First-principles data

compound  symmetry  method  remark  result
LaY7O12  C2/c, #15  DFT-HSE06  without LO-TO splitting  top optical phonon 591 cm-1
CaCrP2O7  P21/c  PBEsol+U  -  static permittivity 8